Simulation summary

An O atom (neighbours In at 2.09 Å (which has 5 O), In at 2.15 Å (5 O), In at 2.19 Å (5 O), In at 2.31 Å (6 O)) in glassy In2O3 (defect-free quenched configuration #7) was studied in HSE06 ΔSCF on r²SCAN geometries (remark: not checked against measurements; a learned potential made the glass), where its O 1s binding energy relative to the average for oxygen in the defect-free film equals 0.08 eV.
Within r²SCAN ΔSCF, an O atom (neighbours Zn at 1.90 Å (which has 4 O), In at 2.07 Å (5 O), In at 2.11 Å (5 O); 2.89 Å from the defect) at an O vacancy (charge +2; the missing O was bonded to 3 In and 1 Zn; nearest metals Zn at 2.1 Å, In at 2.5 Å, In at 2.6 Å, In at 2.8 Å and Zn at 3.1 Å) in amorphous In-Ga-Zn-O (In:Ga:Zn = 5:1:3) (remark: not checked against measurements; a learned potential made the glass; includes a lasting rearrangement of the glass; without the cell's charged background, about 0.2 eV higher per unit of positive charge) is found to have an O 1s binding energy relative to the average for oxygen in the defect-free film of -0.75 eV.